- wurtzite AlN (P63mc), Ti substituting for Al paired with Ga substituting for Al (TiAl–GaAl), charge state +1: r²SCAN (remark: such values missed their lab check) initial-state N 1s binding-energy shift from the perfect crystal (one atom 1.2 Å from the defect's centre) 1.27 eV, initial-state N 1s binding-energy shift from the perfect crystal (one atom 2.1 Å from the defect's centre) 1.03 eV, initial-state N 1s binding-energy shift from the perfect crystal (mean over 2 atoms 2.5 Å from the defect's centre) 0.67 eV, initial-state N 1s binding-energy shift from the perfect crystal (mean over 2 atoms 3.0 Å from the defect's centre) 1.02 eV, initial-state N 1s binding-energy shift from the perfect crystal (one atom 3.3 Å from the defect's centre) 0.64 eV, initial-state N 1s binding-energy shift from the perfect crystal (one atom 4.4 Å from the defect's centre) 0.64 eV